Computed values

We ran rVV10 on As substituting for S (site 2 of 7) in TiSn3S7Te (P3m1) (1 in 21) and found that its ΔE_sub is 1.86 eV.
We ran SevenNet-0+D3(BJ) (machine-learned potential) on lanthanum-site calcium (CaLa) (19-fold site) in La2O9SiTi2 (C2/m) (substitution level 1/4) and found that its ΔE_sub is 3.43 eV.
We ran r²SCAN on copper-site nickel (NiCu) in CuPSe (Pnma) (substitution level 1/8) and found that its ΔE_sub is 0.19 eV.
When Mg substituting for In in Ag5ZnIn (P4/mmm) (1 in 4) is calculated with r2SCAN+rVV10, the ΔE_sub is -0.24 eV.
We ran LDA on Te substituting for P in In5P2As3 (C2) (1 in 6) (remark: doubtful: it includes the strain energy of another functional's geometry) and found that its ΔE_sub is 0.61 eV.
We ran r2SCAN+rVV10 on copper-site zinc (ZnCu) in AsCu2NiS4 (I-42m) (substitution level 1/8) and found that its ΔE_sub is -0.64 eV.
When yttrium-site lutetium (LuY) (15-fold site) in Sn3Y5 (P63/mcm) (substitution level 1/20) is calculated with PET-OMat-S (machine-learned potential), the ΔE_sub is 0.24 eV.
When As substituting for Ge in BaRh3Ge2 (Imma) (1 in 12) is calculated with r2SCAN+SOC (remark: doubtful: it includes the strain energy of another functional's geometry), the ΔE_sub is -0.26 eV.
When Mn substituting for Nb in NbS (P3m1) (1 in 18) is calculated with r²SCAN, the ΔE_sub is 0.37 eV.
When tellurium-site phosphorus (PTe) (next to 1 Cd and 3 Zn) in Cd3HgTe6Zn2 (Pm) (substitution level 1/12) is calculated with LDA (remark: doubtful: it includes the strain energy of another functional's geometry), the ΔE_sub is 1.13 eV.
When gallium-site germanium (GeGa) (site 3 of 4) in Ga4Se3Te (Pmn21) (substitution level 1/16) is calculated with HSE06+D3(BJ), the ΔE_sub is 1.89 eV.
When manganese-site vanadium in MnPdTe (R3m) (substitution level 1/8) is calculated with PET-OMat-S (machine-learned potential), the ΔE_sub is 0.61 eV.
When zinc-site magnesium (MgZn) (next to 12 Zn) in PdZn7 (Fm-3m) (substitution level 1/28) is calculated with PET-OMat-S (machine-learned potential), the ΔE_sub is -0.02 eV.
We ran r2SCAN+rVV10+SOC on zirconium-site bismuth (BiZr) in Te4TiZr (P2/m) (substitution level 1/4) (remark: doubtful: it includes the strain energy of another functional's geometry) and found that its ΔE_sub is 3.23 eV.
We ran vdW-DF2 on platinum-site yttrium (YPt) in Cu3Au-type Cu3Pt (substitution level 1/8) (remark: doubtful: it includes the strain energy of another functional's geometry) and found that its ΔE_sub is -0.06 eV.
When indium-site cadmium (CdIn) (next to 10 In and 2 Y) in In7Y (Fm-3m) (substitution level 1/28) is calculated with LDA (remark: doubtful: it includes the strain energy of another functional's geometry), the ΔE_sub is 0.11 eV.